First-principles data

We ran r²SCAN on YNb$_3$Fe$_8$ (P3m1) and found that its magnetisation is 1.11 T and its spin polarisation at Fermi level is 29 %. When VFe$_4$Ir (F$\bar{4}$3m) is calculated with r²SCAN, the magnetisation is 1.33 T and the spin polarisation at Fermi level is -73 %. We ran r2SCAN+U on Co$_2$FeF$_6$ (C2/m) and found that its magnetisation is 0.22 T. We ran r²SCAN on Fe13Ni3 (Amm2) and found that its magnetisation is 2.41 T and its spin polarisation at Fermi level is -60 %. When La$_2$RhIr$_3$As$_4$ (P$\bar{4}$m2) is calculated with r²SCAN, the magnetisation is 0.035 T and the spin polarisation at Fermi level is 11 %. We ran r2SCAN+U+rVV10 on Tl$_2$SrCrCl$_6$ (P$\bar{1}$) and found that its magnetisation is 0.17 T. When C16H16CuO4 (P-1) is calculated with r2SCAN+rVV10, the magnetisation is 0.034 T. We ran r2SCAN+U+rVV10 on CsCrGe2Cl8 (P-3) and found that its magnetisation is 0.11 T. We ran r²SCAN on Fe$_2$Ni$_2$Pd$_3$ (C2/m) and found that its magnetisation is 1.13 T and its spin polarisation at Fermi level is -65 %. When CsLiNpCl$_6$ (P$\bar{3}$1c) is calculated with r2SCAN+rVV10, the magnetisation is 0.12 T. When La3Mn4AmO12 (Pm) is calculated with r2SCAN+U, the magnetisation is 0.48 T and the spin polarisation at Fermi level is 77 %. When FrRu2O8 (R-3m) is calculated with r²SCAN, the magnetisation is 0.055 T and the spin polarisation at Fermi level is 100 %. When Li5Ce5Si4N12 (P-4b2) is calculated with r²SCAN, the magnetisation is 0.18 T. We ran r²SCAN on Sc6PtBi2 (P-62m) and found that its magnetisation is 0.23 T and its spin polarisation at Fermi level is 41 %. We ran r2SCAN+U on CsCaNpBr$_6$ (P$\bar{3}$1c) and found that its magnetisation is 0.12 T. When Rb2IrCl4F2 (C2/m) is calculated with r2SCAN+rVV10, the magnetisation is 0.054 T. When Ta4MoS10 (Cm) is calculated with r2SCAN+rVV10, the magnetisation is 0.076 T and the spin polarisation at Fermi level is 39 %. When In3UI7 (P1) is calculated with r2SCAN+U, the magnetisation is 0.047 T. We ran r²SCAN on PbSc3(BO3)4 (R32) and found that its magnetisation is 0.042 T and its spin polarisation at Fermi level is 48 %. We ran r2SCAN+U on Tl$_2$NiFeF$_6$ (I4/mmm) and found that its magnetisation is 0.16 T. We ran r2SCAN+rVV10 on InPuOTe$_2$ (P4/nmm) and found that its magnetisation is 0.41 T and its spin polarisation at Fermi level is 90 %. When Ga$_2$CrPuO$_8$ (Cmmm) is calculated with r²SCAN, the magnetisation is 0.36 T. We ran r²SCAN on Y$_2$V$_2$Fe$_{15}$ (R$\bar{3}$m) and found that its magnetisation is 1.44 T and its spin polarisation at Fermi level is -32 %. We ran r2SCAN+U on Cu$_3$ZnV$_4$O$_{14}$ (P1) and found that its magnetisation is 0.040 T.